{"formula": "FeNi2W", "sg": "P4/mmm", "xc": "r2SCAN", "density of states within about 0.4 eV of the Fermi energy [states/eV per atom]": 0.746}
{"formula": "As1 Mg1 P1 Si1", "sg": "Cc, #9", "xc": "SCAN", "remark": "doubtful: it includes the strain energy of another functional's geometry", "ΔEf [eV/atom]": -0.46}
{"formula": "Cl4 Fe1 Pd1", "sg": "I-4, #82", "case": "neutral Fe-on-Pd antisite (Fe_Pd), 24-atom cell", "xc": "BLYP+U", "net spin magnetization integrated over the cell [μ_B]": 20, "largest local spin magnetic moment μ_spin [μ_B]": 3.689}
{"formula": "LaYPdCu", "sg": "F-43m", "case": "(110) surface, 5.0 Å film", "xc": "PBEsol", "density of states within about 0.2 eV of the Fermi energy [states/eV per atom]": 0.987}
{"formula": "As1 Sb3 Se8", "sg": "Cm, #8", "xc": "LDA", "remark": "doubtful: it includes the strain energy of another functional's geometry", "energy relative to the composition-weighted average of AsSe2 and SbSe2 in their C2/m forms [meV per atom]": 8.876}
{"formula": "C1 N6 Ti7", "sg": "C2/m, #12", "case": "neutral N vacancy (V_N) (site 2 of 3), 42-atom cell", "xc": "LDA", "density of states within about 0.4 eV of the Fermi energy [states/eV per atom]": 0.401}
{"formula": "Br4 Cr1 Li1", "sg": "P2/m, #10", "case": "freestanding sheet, 2 layers", "xc": "r2SCAN", "ionisation energy [eV]": 6.71}
{"formula": "Ni2 P3 V4", "sg": "Amm2, #38", "case": "(010) face, 10.5 Å film", "xc": "MACE-MPA-0 (machine-learned potential)", "E_surf [J m⁻²]": 1.89}
{"formula": "La1 Ni1 Rh1 Sn2", "sg": "P4/nmm, #129", "case": "(100) face, 8.8 Å film", "xc": "HSE06", "remark": "doubtful: it includes the strain energy of another functional's geometry", "E_surf [J m⁻²]": 1.19}
{"formula": "HfGeO4", "sg": "I41/amd", "case": "Ga substituting for Ge, 1 in 8", "xc": "LDA", "net spin magnetization integrated over the cell [μ_B]": 0.969, "largest local spin magnetic moment μ_spin [μ_B]": 0.098}
{"formula": "Cu4 La2 Mg1 Si3", "sg": "P-4m2, #115", "case": "Hg at the Mg position (Hg_Mg), 1 in 4", "xc": "r2SCAN", "unit cell dimension a [Å]": 4.200, "c lattice constant [Å]": 10.12, "avg. dopant–NN distance (4 neighbors) [Å]": 2.551, "relative change in mean atomic volume [%]": 0.369}
{"formula": "N2 Nb1 Sc1", "sg": "P63/mmc, #194", "case": "(11-20) face, 4.6 Å film", "xc": "PBEsol", "calculated E_gap [eV]": 0.00}
{"formula": "Ag2 Ge1 Si1 Sr1", "sg": "I4mm, #107", "case": "(100) face, 8.7 Å film", "xc": "vdW-DF2", "remark": "doubtful: it includes the strain energy of another functional's geometry", "E_surf [J m⁻²]": 0.72}
{"formula": "Al3 Co3 Si1", "sg": "R-3m, #166", "case": "Bi at the Si position (Bi_Si), 1 in 4", "xc": "PBEsol", "unit cell dimension a [Å]": 7.940, "c lattice constant [Å]": 4.926, "avg. dopant–NN distance (6 neighbors) [Å]": 2.572, "relative change in mean atomic volume [%]": 3.928}
{"formula": "Au1 Ga4 Y2 Zn3", "sg": "C222, #21", "xc": "PBEsol", "density of states within about 0.4 eV of the Fermi energy [states/eV per atom]": 0.317}
{"formula": "Al1 Co2 Zr2", "sg": "C2/m, #12", "xc": "PET-OMat-S (machine-learned potential)", "V/N [Å³/atom]": 16.1}